Calculated properties

TiGeO4 (Pmc21), neutral Ti vacancy, 24-atom cell; HSE (remark: doubtful); theoretical widest DOS gap near the Fermi level E$_F$: 2.231 eV
IrB (iridium boride) (P-6m2); r²SCAN; density of states within about 0.2 eV of the Fermi energy: 0.375 states/eV per atom; average v$_F$: 4.443 10⁵ m/s